{"compound": "PZT 50/50", "space_group": "P4mm, tetragonal", "method": "DFT-r2SCAN", "density [g/cm^3]": 7.82, "formation energy with respect to competing phases [meV/atom]": 21, "cohesive energy (E_coh) [eV atom⁻¹]": 5.93}
{"compound": "SrTa2O4", "space_group": "Pmmn, orthorhombic", "method": "DFT-r2SCAN", "density [g/cm^3]": 9.14, "formation energy with respect to competing phases [meV/atom]": 79, "cohesive energy (E_coh) [eV atom⁻¹]": 7.02}